Na1 Sn3 (Pm-3m, #221), keeping the NaPb3 lattice by PBEsol => average nearest-neighbor distance 3.430 Å, average distance from the Sn site to its 12 nearest neighbors 3.430 Å
Cd1 Mg1 O4 Zn2 (Pmm2, #25), -3% (100) biaxial strain, out-of-plane dimension fixed by LDA => average nearest-neighbor distance 1.934 Å, shortest O–neighbor distance in the first coordination shell 1.902 Å, longest O bond length in the first coordination shell 2.133 Å
Al3 As2 Sb1 (P3m1, #156), uniaxial strain ∥ [0001]: +1.5%, transverse dimensions constant by PBEsol => average nearest-neighbor distance 2.510 Å, shortest As–neighbor distance in the first coordination shell 2.483 Å, longest As bond length in the first coordination shell 2.514 Å
SnGeSi4P8 (Pm), on the lattice of SnGeSi4As8 by PBE => average nearest-neighbor distance 2.355 Å, average distance from the P site to its first coordination shell 2.429 Å
In3Ga3As5Sb (Pm), +2.25% shear strain between [001] and [010] by PBE => average nearest-neighbor distance 2.567 Å, shortest Ga–neighbor distance in the first coordination shell 2.502 Å, longest Ga bond length in the first coordination shell 2.645 Å
InFeO3 (R-3c), on the lattice of InAlO3 by PBEsol => average nearest-neighbor distance 1.944 Å, average distance from the Fe site to its 6 nearest neighbors 1.913 Å
Al2TaNbO8 (Cm), -4.5% uniaxial strain along [010], other dimensions held by PBEsol => average nearest-neighbor distance 1.833 Å, shortest Ta–neighbor distance in the first coordination shell 1.808 Å, longest Ta bond length in the first coordination shell 2.257 Å
Ir2Al9 (P21/c), -3.6% uniaxial strain along [001], other dimensions held by PBE => average nearest-neighbor distance 2.514 Å, shortest Ir–neighbor distance in the first coordination shell 2.442 Å, longest Ir bond length in the first coordination shell 2.592 Å
Hg6 S2 Se3 Te1 (P3m1, #156), +2% (0001) biaxial strain, out-of-plane dimension fixed by r²SCAN => average nearest-neighbor distance 2.670 Å, shortest Te–neighbor distance in the first coordination shell 2.810 Å, longest Te bond length in the first coordination shell 2.880 Å
Mg2 Ni3 P1 (R-3m, #166), uniaxial strain ∥ [0001]: +1.5%, transverse dimensions constant by PBE => average nearest-neighbor distance 2.456 Å, shortest P–neighbor distance in the first coordination shell 2.333 Å, longest P bond length in the first coordination shell 2.333 Å
N6 Nb2 V3 Zr1 (P3m1, #156), uniaxial strain ∥ [0001]: +2%, transverse dimensions constant by PBE => average nearest-neighbor distance 2.151 Å, shortest N–neighbor distance in the first coordination shell 2.086 Å, longest N bond length in the first coordination shell 2.536 Å
platinum disulfide (PtS2), atomically thin sheet, biaxially strained in plane by +1% by PBEsol => average nearest-neighbor distance 2.385 Å, thickness d from the bottommost to the topmost atom 2.401 Å, shortest Pt–neighbor distance in the first coordination shell 2.385 Å, longest Pt bond length in the first coordination shell 2.385 Å
Li1 Mg2 Pt1 (P63/mmc, #194), keeping the Mg2PtPb lattice by PBEsol => average nearest-neighbor distance 2.753 Å, average distance from the Li site to its 3 nearest neighbors 2.728 Å
Ba1 O6 Sr1 Zr2 (Amm2, #38), +2% (001) biaxial strain, out-of-plane dimension fixed by PBEsol => average nearest-neighbor distance 2.230 Å, shortest O–neighbor distance in the first coordination shell 2.078 Å, longest O bond length in the first coordination shell 2.149 Å
C1 Nb2 S1 (P63/mmc, #194), keeping the Zr2CS lattice by r²SCAN => average nearest-neighbor distance 2.390 Å, average distance from the Nb site to its 3 nearest neighbors 2.257 Å
YZnPO (R-3m), +1.6% biaxial strain in the (10-10) plane, other dimensions held by PBEsol => average nearest-neighbor distance 2.307 Å, shortest Y–neighbor distance in the first coordination shell 2.250 Å, longest Y bond length in the first coordination shell 2.313 Å